Computed values

At the r2SCAN level, Nb3GaC2 (P6_3/mmc) shows a formation energy of -0.64 eV/atom.